Simulation summary

CsCo(SeO4)2 (space group P-1) by r2SCAN+U → hole effective mass at 9° from the b axis 4.2 m0, hole mass m_h at 7 degrees from [101] 9.2 m0, hole effective mass at 30 degrees from the direction perpendicular to the bc plane 10 m0
NiCoO3 (space group P-1) by r2SCAN+U → hole mass m_h at 24 degrees from [111] 1.9 m0, hole mass m_h at 4 degrees from [11−1] 3.8 m0, hole mass m_h at 22 degrees from [011] 5.2 m0
Sr3Mn2Cu2As4 (space group P-3m1) by r2SCAN → ab-plane hole mass 0.20 m0, m*_h,∥c 2.5 m0
KLiCrO4 (space group Pna21) by r2SCAN → effective mass of holes in the a direction 4.7 m0
Cs3TlAu6S5 (space group P31m) by r2SCAN+rVV10 → ab-plane hole mass 14 m0, m*_h,∥c 8.4 m0
Lu4Zr3O12 (space group P1) by r2SCAN → hole effective mass at 49 degrees from the direction perpendicular to the bc plane 8.0 m0, hole band mass in a direction inclined at 39° to [100] 8.5 m0, hole effective mass at 19° from the normal to the ab plane 18 m0
sarcopside Fe3(PO4)2 by r2SCAN+U → m*_h,∥c 32 m0
Ag8Se2S (space group Cm) by r2SCAN → hole band mass in a direction inclined at 8° to [100] 0.26 m0, hole effective mass at 8° from the normal to the ab plane 2.9 m0, hole effective mass along [010] 7.0 m0
Y2Te5O13 (space group P-1) by r2SCAN+rVV10 → hole mass m_h at 9 degrees from [101] 1.3 m0, hole effective mass at 9° from the normal to the ac plane 4.5 m0, hole mass m_h at 22 degrees from [10−1] 5.8 m0
CuF2 (space group C2/m) by r2SCAN → hole effective mass along [010] 3.0 m0, effective mass of holes at 3° to the c-axis 4.6 m0, hole effective mass at 3 degrees from the direction perpendicular to the bc plane 36 m0
Cu2NiTaO6 (space group P1) by r2SCAN+U → hole effective mass at 6° from the normal to the ac plane 0.83 m0, hole mass m_h at 10 degrees from [10−1] 22 m0, hole mass m_h at 7 degrees from [101] 41 m0
MgMnO2 (space group R-3m) by r2SCAN+U → ab-plane hole mass 2.8 m0, m*_h,∥c 1.8 m0